| crystal | symmetry | system | theory | work function φ [eV] |
|---|---|---|---|---|
| C2 Cr4 P1 Zn1 (11-20) | No. 187 | 5.7 Å film | LDA | 4.37 |
| Ni2 Si2 Zr1 (100) | No. 129 | 3.8 Å film | PBEsol | 4.50 |
| Ba6 Ca1 Mg1 | - | film, in (100) orientation,, about 10 Å thick ({110} on the underlying tetragonal axes) | LDA | 2.59 |
| Co2 Ni2 Pt1 | - | film, in (110) orientation,, about 7 Å thick (on the ordered crystal's own axes), with Al for the outermost Pt | r²SCAN | 4.61 |
| Hf2 N1 Zr1 (100) | No. 65 | 7.2 Å film | PBEsol | 3.96 |
| Rh2 Zn1 (001) | No. 139 | 5.5 Å film | r²SCAN+rVV10 | 5.13 |
| Ga1 Ni1 Pt1 Sc1 (10-10) | No. 186 | 7.2 Å film | HSE06 | 3.96 |
| AgCu3 | P4/mmm | (110) surface, 11.4 Å film | HSE03 | 4.21 |
| Cu2 In1 Sc2 (100) | No. 127 | 3.6 Å film | SCAN+rVV10 | 3.52 |
| ScZr2Fe | - | (001) film, about 8 Å thick (on the ordered crystal's own axes) | HSE06 | 3.55 |
| Sc2Pd2Ga | Immm | (100) surface, 8.5 Å film | PBEsol | 4.17 |
| Cu1 In4 Pt2 (11-20) | No. 166 | 6.4 Å film | PBEsol | 4.38 |